{"formula": "gas-phase dissociative ionization e⁻ + AlH2(tBu) → AlH2 + tBu⁺ + 2 e⁻", "xc": "r2SCAN-D4//ωB97X-D3(BJ)", "remark": "not checked against measurements", "thermochemical threshold energy at 0 K [eV]": 9.32}
{"formula": "gaseous GeMe3(OMe)⁺", "case": "doublet, cation of: methoxytrimethylgermane", "xc": "ωB97X-D3(BJ)", "Ge-C distance (center to ligand) [Å]": 1.923, "Ge-O distance [Å]": 1.999, "smallest C-Ge-C angle [degrees]": 117, "largest C-Ge-C angle [degrees]": 118, "smallest C-Ge-O angle [degrees]": 97, "largest C-Ge-O angle [degrees]": 104}
{"formula": "zinc-blende SiGe", "case": "P_Si–H_i, an ordered alloy, charge +1, spin 1/2, about C3v symmetry, nucleus: Ge with 4 Si at 2.39 to 2.40 Å, 8.27 Å from the atom with the most spin, mean of 3 alike", "xc": "r2SCAN on HSE06 geometries", "remark": "this charge is never the stable one; the isotropic part lacks core polarization", "isotropic ⁷³Ge hyperfine coupling a [MHz]": -6.16, "axial ⁷³Ge hyperfine coupling b (A∥ = a + 2b) [MHz]": -0.28}
{"formula": "Al in place of one Nb atom 4.1 Å below the Si-terminated NbSi2(10-12) surface", "xc": "BEEF-vdW on rescaled rev-vdW-DF2 geometries", "remark": "the same calculation in rev-vdW-DF2 missed its lab check on pure metals", "substitution energy (Al taken from solid Al, Nb returned to solid Nb) [eV]": 3.09}
{"formula": "surface-hydroxylated α-Al2O3(0001) with bridge-bonded OH at an areal density of 15.3 nm⁻²", "case": "band of the Mo-F stretch of F bonded to Mo (mixed with the bend of OH bonded to two Al; the higher in wavenumber of 2 such; one mode per cell) at the reacting site before the step O-H* + O-MoF5* → (O)2MoF4* + HF (earlier: MoF6 binds at O-H and loses F as HF), 1.4 nm² per periodic cell", "xc": "r2SCAN+rVV10", "remark": "such values missed their lab check in r2SCAN+rVV10", "harmonic wavenumber [cm-1]": 675}
{"formula": "amorphous Si3N4 film surface with NH2 and NH site densities of 4.3 and 4.3 nm⁻², respectively", "case": "Mo(CO)6 adsorbed on a full inhibitor layer of butylamine (bound by BuNH2 → C4H11N*; 1.7 per nm²), less one molecule per cell,, in-plane cell area 1.16 nm²", "xc": "optB88-vdW//r2SCAN+rVV10", "remark": "not checked against measurements; one patch of a glass that a learned potential made; the slab has a lower form", "molecular adsorption energy (negative if bound) [eV]": -0.77}
{"formula": "reaction Ni(CH3CH(CH3)NC(CH2)NCH(CH3)CH3)(iPr-amd)* → Ni(iPr-amd)* + CH3CH(CH3)NC(CH2)NCH(CH3)CH3* on Si-terminated NiSi2(111)", "case": "iPr-amd: N,N'-diisopropylacetamidinate", "xc": "rev-vdW-DF2", "remark": "this method puts whole depositions too far uphill", "reaction energy (each species adsorbed separately) [eV]": -1.31}
{"formula": "clean monoclinic HfO2(-111) surface", "case": "band of the antisymmetric deformation of CH3 bonded to N (mixed with the umbrella of CH3 bonded to N; the higher in wavenumber of 2 such; 2 modes per cell) at the reacting site after the step SiMe3(NMe2) → SiMe3* + NMe2*, 1.3 nm² per periodic cell", "xc": "rev-vdW-DF2", "remark": "such values missed their lab check in r2SCAN+rVV10; the product may have lower forms", "harmonic wavenumber (intensity-weighted mean) [cm-1]": 1479}
{"formula": "wurtzite AlN co-doped with Ga (4.17% of cation sites) and Lu (4.17% of cation sites)", "case": "stress-free, Al44Ga2Lu2N48 SQS supercell, one configuration", "xc": "DFT (PBEsol)", "static permittivity perpendicular to c (at fixed strain)": 8.56, "static permittivity along c (at fixed strain)": 10.17}
{"formula": "amorphous InGaZnO4 (cooled at 3 K/ps)", "case": "O atom (bonded to 1 In and 2 Ga at 1.83 to 2.35 Å), defect-free, quenched sample 4", "xc": "LAK on r2SCAN geometries", "remark": "such values missed their lab check; a learned potential made the glass", "quadrupole coupling C_Q of ¹⁷O [MHz]": 5.27}
{"formula": "Si(100)-(2×1), with one Cl on each dimer atom", "case": "etch step (*Si)2(*SiCl)SiCl + H2O(g) + H2O(g) → (*Si)2(*SiCl)Si(OH) + HCl(g) + H2O(g) (H2O replacing Cl, with a second H2O as the proton's relay), 1.18 nm² cell", "xc": "r2SCAN+rVV10", "remark": "its k-points omit Γ, so the gap may be too wide", "theoretical gap of the thin slab with its surface states (before the step) [eV]": 1.51, "theoretical gap of the thin slab with its surface states (after the step, with any gaseous product gone) [eV]": 1.50}
{"formula": "the gas-phase dissociative ionization e⁻ + Al(NEtMe2) → Al + NEtMe2⁺ + 2 e⁻", "xc": "CCSD(T)//ωB97X-D3(BJ)", "remark": "not checked against measurements", "thermochemical threshold energy at 0 K [eV]": 8.36}
{"formula": "acac-release step BHOC(CH3)(CHC(CH3)(O))* ⟶ acac* + BH* at the Mo(321) surface", "case": "acac: acetylacetonate", "xc": "RPBE//rev-vdW-DF2", "remark": "not checked against measurements", "reaction energy (each species adsorbed separately) [eV]": -0.19}
{"formula": "gaseous BCl(NH3)⁻", "case": "doublet, in loosely held pieces, anion of: amminechloroboron", "xc": "ωB97X-D3(BJ)", "remark": "the ion is at best metastable", "Hirshfeld charge on the B atom [e]": -0.49, "Hirshfeld charge on the Cl atom [e]": -0.71, "Hirshfeld spin population on the B atom": 0.85, "Hirshfeld spin population on the Cl atom": 0.00}
{"formula": "N at the Mo(110)/TiN(111) coincidence interface with Ti-terminated TiN", "case": "Γ = 1/0.98 atoms/nm², 14:13 interface supercell, twisted by 0.8°, TiN lattice strained 0.2% and -2.7%", "xc": "r2SCAN meta-GGA", "remark": "not checked against measurements; an idealized interface, with no sites tried inside the TiN", "free-surface segregation energy from an interstitial site in bulk Mo (negative if bound) (solute on the Mo fracture surface) [eV]": -2.53}
{"formula": "gas-phase reaction Nb(O)Et3 → Nb(O)Et2 + Et", "xc": "ωB97M(2)//PBE0-D3(BJ)", "remark": "not checked against measurements", "bond dissociation enthalpy at 298 K [kJ/mol]": 261.6}
{"formula": "aqueous conversion of [SnCl(OH)(H2O)2] (seesaw, singlet) to [SnCl(OH)] (bent, singlet)", "case": "balancing H2O in the liquid state", "xc": "r2SCAN-D4/SMD//B3LYP-D4 with no outer waters", "remark": "not checked against measurements", "standard Gibbs energy change at 25 °C [kJ/mol]": 16.1}
{"formula": "Cl in place of one Si atom 5.4 Å below the Si-terminated C49-TiSi2(021) surface", "case": "axes a < c < b", "xc": "r2SCAN+rVV10 on rescaled rev-vdW-DF2 geometries", "remark": "the same calculation in rev-vdW-DF2 missed its lab check on pure metals; the real surface would probably be partly covered by its own adatoms", "substitution energy (Cl taken from gaseous HCl minus ½ H2, Si returned to solid Si) [eV]": 2.83}
{"formula": "SiO2-covered Si(001)", "case": "O atom (bonded to 2 Si at 1.62 to 1.65 Å with an angle of 137°; 2.0 Å from the defect's centre; 1.9 Å into the amorphous SiO2 from the interface) at a Si dangling bond (backed by three O) with added F (charge 0; 2.9 Å into the amorphous SiO2 from the interface) in a stack", "xc": "HSE06 ΔSCF", "remark": "atoms' shifts narrowly missed their lab check; one small model of the interface", "core-level O 1s binding-energy shift (relative to the mean line inside the amorphous SiO2 without the defect) [eV]": -0.25}
{"formula": "the gas-phase dissociative electron attachment e⁻ + B(SiMe3)Cl2 → BCl2 + SiMe3⁻", "xc": "PBE0-D3(BJ)//ωB97X-D3(BJ)", "remark": "not checked against measurements", "thermochemical threshold energy at 0 K [eV]": 2.98}
{"formula": "pseudomorphic Nb/Mo(100)", "case": "1 ML coverage", "xc": "r2SCAN+rVV10", "remark": "the slab's magnetism may be an artefact", "work function [eV]": 3.83, "shortest distance from the first layer to substrate Mo [Å]": 2.71, "Bader charge per atom of the first layer [e]": 0.28, "magnitude of the top layer's Hirshfeld spin moment per atom [μB]": 0.81, "top layer's d-band centre relative to the Fermi level [eV]": 0.59}
{"formula": "wurtzite aluminium nitride", "sg": "P63mc", "case": "O_N, 1×10²⁰ cm⁻³ defects in the -1 charge state, O displaced from the lattice site on relaxation, without phonon–carrier scattering", "xc": "r2SCAN + T-matrix and Boltzmann transport", "remark": "this method missed its lab check on dopants that give free carriers; the defect's scattering is probably a little low", "mean phonon-defect scattering rate (2 THz) [ns⁻¹]": 19, "mean phonon-defect scattering rate (3 THz) [ns⁻¹]": 120, "mean phonon-defect scattering rate (4 THz) [ns⁻¹]": 33, "mean phonon-defect scattering rate (6 THz) [ns⁻¹]": 120, "mean phonon-defect scattering rate (8 THz) [ns⁻¹]": 110, "mean phonon-defect scattering rate (12 THz) [ns⁻¹]": 110}
{"formula": "e + InFBr → Br + InF+ + 2e (dissociative ionization, gas phase)", "xc": "PBE0-D3(BJ)//ωB97X-D3(BJ)", "remark": "not checked against measurements", "thermochemical threshold energy at 0 K [eV]": 11.28}
{"formula": "amorphous In-Ga oxide (In:Ga = 2:1)", "case": "O atom (bonded to 2 In and 1 Ga; to 3 In and 1 Ga without the defect; 2.78 Å from the defect) at an O vacancy holding one H (charge -1; as H on metal; the missing O was bonded to 3 In and 1 Ga; nearest metals In at 1.7 Å, Ga at 2.2 Å, In at 2.2 Å, Ga at 2.5 Å and Ga at 3.5 Å)", "xc": "r2SCAN meta-GGA", "remark": "such values missed their lab check; a learned potential made the glass; metals trap two of the electrons, and in HSE06 such forms are almost never as stable as charge +1", "quadrupole coupling C_Q of ¹⁷O [MHz]": 4.47, "field-gradient asymmetry η": 0.57}